Computed values

According to r²SCAN, MgTiPdZn (F-43m, cubic) has a density of electronic states at εF of 0.59 per eV per atom.

At the r²SCAN level, ScMgNiGa (F-43m, cubic) shows a density of electronic states at εF of 0.58 per eV per atom.

According to r²SCAN, La10Al4Ge11 (C2/m, monoclinic) has a density of electronic states at εF of 0.43 per eV per atom.

At the r²SCAN level, Sc3C4 (P4/mnc, tetragonal) shows a density of electronic states at εF of 0.19 per eV per atom.

According to r²SCAN+rVV10, La4BiSb2Se (P2/m) has a density of electronic states at εF of 0.30 per eV per atom.

At the r²SCAN level, Ta5Ru6Ge (Immm, orthorhombic) shows a density of electronic states at εF of 0.78 per eV per atom.

At the r²SCAN level, Zr4CO (Pnc2, orthorhombic) shows a density of electronic states at εF of 0.66 per eV per atom.

At the r²SCAN level, YNi2In4 (Pnma, orthorhombic) shows a density of electronic states at εF of 0.42 per eV per atom.

According to r²SCAN, Sr4Pt3Si (Pmm2) has a density of electronic states at εF of 0.39 per eV per atom.

At the r²SCAN+rVV10 level, SrNpAs2 (R-3m, rhombohedral) shows a density of electronic states at εF of 0.32 per eV per atom.

At the r²SCAN level, Rb3Na2IrO6 (C2/m, monoclinic) shows a density of electronic states at εF of 0.52 per eV per atom.

According to r²SCAN, Y3AlSi3 (Cmcm, orthorhombic) has a density of electronic states at εF of 0.46 per eV per atom.